orthorhombic CdP2 by DFT (PBEsol) (remark: doubtful: the k-points may have missed a band edge, or a crossing of bands) → computed largest E_g near the Fermi energy 1.460 eV, computed HOMO-LUMO gap 1.460 eV [experiment: CdP2 (phase not stated): band gap 2.02 eV]
ZrO2 (P42/nmc), neutral Zr interstitial, under -1.2% of biaxial strain in the (001) plane, 24-atom cell by HSE06@PBE → computed largest E_g near the Fermi energy 2.947 eV, computed HOMO-LUMO gap 1.757 eV [experiment: undoped ZrO2 (tetragonal, P42/nmc): band gap 5.8 eV]